First-principles data

[PBEsol+SOC] CsGdSeS (space group P2/m), 1 + 1 superlattice: calculated band gap = 1.28 eV
[r2SCAN] hexagonal ZrTe (space group P-6m2): reflectance (589 nm) = 41.39 %, refractive index at a wavelength of 589 nm = 3.435, k (589 nm) = 1.942, refractive index at a wavelength of 193 nm = 2.007, k (193 nm) = 2.411
[vdW-DF-cx] monoclinic YGaGe (space group P2/m), 1/1 SL (remark: doubtful: it includes the strain energy of another functional's geometry): ΔHf = -0.65 eV per atom
[OFR2] orthorhombic MoAsP (space group Pca2_1), 2/2 SL (remark: doubtful: it includes the strain energy of another functional's geometry): ΔHf = -0.38 eV per atom
[r2SCAN+SOC] monoclinic TaNb2In (space group P2/c), 2/2 SL: D(E) averaged from about 0.4 eV below to about 0.4 eV above EF = 0.719 states/eV per atom
[PBEsol] orthorhombic ZnCdAs4 (space group F222), 1/1 SL: density = 5.822 g/cm³, mean distance to the closest neighbouring atom = 2.502 Å, lattice parameter a = 4.517 Å, unit-cell parameter b = 10.72 Å, unit-cell edge length c = 11.24 Å, average nearest-neighbor distance around Cd (CN = 4) = 2.702 Å
[r2SCAN] monoclinic CaPbCu4O6 (space group P2_1/m), 2/2 SL: mean atomic volume = 13.2 Å³/atom
[r2SCAN] monoclinic Y2Ir2AlGa2 (space group Cm): ΔHf = -0.89 eV per atom
[r2SCAN] cubic RuGe (space group Pm-3m): mean atomic volume = 13.6 Å³/atom
[PBEsol] cubic LiRuNiGa (space group F-43m): D(E) averaged from about 0.4 eV below to about 0.4 eV above EF = 0.963 states/eV per atom
[PBEsol] PbFCl-type LaSeF (space group P4/nmm): mean atomic volume = 19.9 Å³/atom
[mBJ] monoclinic Ru2P2SeS (space group Pc), 2/2 SL: effective mass of electrons = 1.25 m₀
[evGW0@r2SCAN] orthorhombic MgSnO3 (space group Cmcm): calculated band gap = 4.26 eV; vs measured: MgSnO3 (phase not stated): optical gap 3.38 eV (film, direct allowed, spray-deposited from 1:1 Mg:Sn solution, annealed at 500 C, Tauc plot)
[HSE06] Sr2La2CoRh (space group C2/m), 2 + 2 superlattice: calculated band gap = 0.00 eV
[PBEsol] NbFeNi2 (space group P4/mmm): calculated band gap = 0.00 eV
[mBEEF] hexagonal TaPt3 (space group P-6m2) (remark: doubtful: it includes the strain energy of another functional's geometry): ΔHf = -0.33 eV per atom
[r2SCAN] monoclinic HfZrCdC (space group C2/m), 2/2 SL: density = 9.401 g/cm³, mean distance to the closest neighbouring atom = 2.393 Å, lattice parameter a = 18.23 Å, unit-cell parameter b = 3.293 Å, unit-cell edge length c = 9.277 Å, β (conventional cell) = 90.01 degrees
[vdW-DF-C09] orthorhombic MnFeIr4Co2 (space group Pmmm), 1/1 SL: total magnetic moment per atom = 0.57 μB per atom
[r2SCAN] monoclinic Y8ON (space group C2), 1/1 SL: mean atomic volume = 29.5 Å³/atom
[r2SCAN] orthorhombic NbW3 (space group Immm): lattice parameter a = 3.192 Å, unit-cell parameter b = 4.520 Å, unit-cell edge length c = 9.058 Å, density = 16.38 g/cm³, mean distance to the closest neighbouring atom = 2.754 Å, average nearest-neighbor distance around Nb (CN = 8) = 2.779 Å
[PBEsol] tetragonal Zn2VS4 (space group I-4): D(E) averaged from about 0.4 eV below to about 0.4 eV above EF = 0.319 states/eV per atom, electron spin polarization in an energy window around EF = 88.92 %, maximum local spin moment = 0.976 μB
[r2SCAN] Zn2SiGeP2Sb2 (space group P1), 3 + 3 superlattice: mean atomic volume = 23.3 Å³/atom
[SG4] TiGeO4 (space group P21), 2 + 2 superlattice (remark: doubtful): hole eff. mass (directional harmonic avg.) = 3.717 m₀
[r2SCAN] monoclinic AgAlGaS3Br (space group Cm), 1/1 SL: mean atomic volume = 23.8 Å³/atom
[PBEsol] Ti6NbMoCu4 (space group Pmmm), 2 + 2 superlattice: mean atomic volume = 14.7 Å³/atom
[PBEsol+SOC] orthorhombic Sr4CdInSi2 (space group Pmm2), 1/1 SL: D(E) averaged from about 0.4 eV below to about 0.4 eV above EF = 0.618 states/eV per atom
[r2SCAN+D4] tetragonal Al2SbAs (space group P-42_1m), 2/2 SL: hole eff. mass (directional harmonic avg.) = 0.422 m₀, median optical transition energy E_med = 4.365 eV
[r2SCAN] orthorhombic Pd4Ag2AlGa (space group Pmmm), 2/2 SL: mean atomic volume = 15.1 Å³/atom
[HISS] 2H-TaS2: D(E) averaged from about 0.4 eV below to about 0.4 eV above EF = 0.528 states/eV per atom
[PBEsol] BaTaO3 (space group Pm-3m): calculated band gap = 0.00 eV
[PBEsol] rhombohedral HfTiFe3As2 (space group R3m), 1/1 SL: mean atomic volume = 13.3 Å³/atom
[MACE-MPA-0 (machine-learned potential)] orthorhombic SnGeS4 (space group P222_1), 2/2 SL: bulk modulus K = 18 GPa